DFT results

With harmonic transition-state theory on optB88-vdW//rev-vdW-DF2, we obtain for dissociation of adsorbed Mo(N(CH3)2) into Mo* and N(CH3)2* on Mo(111) (remark: the same calculation in rev-vdW-DF2 missed its lab check on barriers) a log10 of the forward rate constant in s⁻¹ (200 °C) of 2.0, a log10 of the forward rate constant in s⁻¹ (300 °C) of 3.9, a log10 of the forward rate constant in s⁻¹ (400 °C) of 5.2 and a log10 of the backward rate constant in s⁻¹ (300 °C, per site at unit coverages) of 5.6.